First-principles data

ZrTeSe in P-3m1 / r²SCAN+rVV10 / density of states within about 0.4 eV of the Fermi level 0.232 states/eV per atom
Rh2AgGe in P4/mmm, P4/mmm order with 67% unlike pairs / PBEsol / density of states within about 0.4 eV of the Fermi level 0.702 states/eV per atom / energy relative to the Fm-3m order 66.56 meV/atom
Sn4SeS3Te4 in Cm, +1.2% shear strain between [010] and [100] / r²SCAN+D3(BJ) / density of states within about 0.4 eV of the Fermi level 0.174 states/eV per atom / energy relative to the unstrained cell 0.119 meV/atom / shear stress 0.114 GPa
MgPd2Zn in Pm-3m / LDA (remark: doubtful: the k-mesh, or the interpolation on it, may be too coarse) / density of states within about 0.4 eV of the Fermi level 0.346 states/eV per atom
Ni8B3C in P422 / MS-B86bl / density of states within about 0.4 eV of the Fermi level 0.616 states/eV per atom
Hf2Ta3Si4 in P2_1/c / r²SCAN / density of states within about 0.4 eV of the Fermi level 0.317 states/eV per atom
C4N5S3 in P-1 / r²SCAN+D4 / density of states within about 0.4 eV of the Fermi level 0.182 states/eV per atom
AgAuGa2Se8 in P-1 / r²SCAN+SOC / density of states within about 0.4 eV of the Fermi level 0.351 states/eV per atom
Ti2CrPt9 in P4/mmm / r²SCAN / density of states within about 0.4 eV of the Fermi level 0.635 states/eV per atom / spin polarisation near the Fermi level 35.87 % / largest spin moment on one atom 3.435 μB
Co3Ru3Al5Ge in Cmm2 / r²SCAN / density of states within about 0.4 eV of the Fermi level 0.442 states/eV per atom
Ru6Cu2IrCo6 in Cm, +0.8% uniaxial strain along [001] / HSE06 (remark: not the ground state) / density of states within about 0.4 eV of the Fermi level 0.488 states/eV per atom / spin polarisation near the Fermi level -19.25 % / largest spin moment on one atom 2.337 μB
Ag2Cu7Sn3 in P3m1 / PBEsol / density of states within about 0.4 eV of the Fermi level 0.232 states/eV per atom
Au8Zn2Al in C2/m, -3% biaxial strain in the (100) plane / HSE06 / density of states within about 0.4 eV of the Fermi level 0.233 states/eV per atom
WVSTe3 in P3m1, no spin / r²SCAN+rVV10 / density of states within about 0.4 eV of the Fermi level 0.469 states/eV per atom / energy relative to the ferromagnetic start 165.9 meV per V atom
VCo4Ga3 in Cmcm, at 10 GPa / optPBE-vdW / density of states within about 0.4 eV of the Fermi level 0.743 states/eV per atom / spin polarisation near the Fermi level 27.75 % / largest spin moment on one atom 0.498 μB
Mg5CoS6 in C2/m / r²SCAN (remark: doubtful: the run may have ended in a false, metastable or unconverged electronic or spin state) / density of states within about 0.4 eV of the Fermi level 0.260 states/eV per atom / spin polarisation near the Fermi level -84.71 %
Co2Ga2S5 in P6_3/mmc / r²SCAN+rVV10 / density of states within about 0.4 eV of the Fermi level 0.242 states/eV per atom / spin polarisation near the Fermi level 69.43 % / largest spin moment on one atom 1.100 μB
NaLiCuF6 in P312 / N12 / density of states within about 0.4 eV of the Fermi level 0.348 states/eV per atom / spin polarisation near the Fermi level 79.31 % / largest spin moment on one atom 0.438 μB
Zr7C3N4 in R-3m, -1% uniaxial strain along [11-20] / r²SCAN / density of states within about 0.4 eV of the Fermi level 0.257 states/eV per atom / energy relative to the unstrained cell 1.768 meV/atom / uniaxial stress, positive in tension -4.346 GPa
Sc10Bi5Sb3Te2 in Amm2 / r²SCAN / density of states within about 0.4 eV of the Fermi level 0.323 states/eV per atom
Ti6MoCu in I4/mmm / r²SCAN / density of states within about 0.4 eV of the Fermi level 1.194 states/eV per atom
La2PtGa10 in I4/mmm / SOGGA / density of states within about 0.4 eV of the Fermi level 0.263 states/eV per atom
Sc6PSb5 in C2/m, on the lattice of Sc6PAs5 / PBEsol / density of states within about 0.4 eV of the Fermi level 0.228 states/eV per atom
La4In5Se13 in Pbam / r²SCAN / density of states within about 0.4 eV of the Fermi level 0.141 states/eV per atom / shear modulus (Hill average) 23.91 GPa / Young's modulus (Hill average) 63.34 GPa / Poisson's ratio (Hill average) 0.325 / longitudinal speed of sound in a polycrystal 3.923 km/s / transverse speed of sound in a polycrystal 1.998 km/s